DFT results

1. low-density amorphous InGaZnO₄ (5.24 g/cm³), O atom (bonded to 1 Ga and 3 Zn; 2.78 Å from the defect) at an O vacancy (charge 0; the missing O was bonded to 1 Ga and 2 Zn; nearest metals Ga at 1.6 Å, Zn at 1.7 Å, Zn at 2.1 Å, Zn at 2.9 Å and Ga at 3.0 Å): HSE06 on r²SCAN geometries (remark: such values missed their lab check; a learned potential made the glass; includes a lasting rearrangement of the glass) nuclear quadrupole coupling constant C_Q of ¹⁷O 3.50 MHz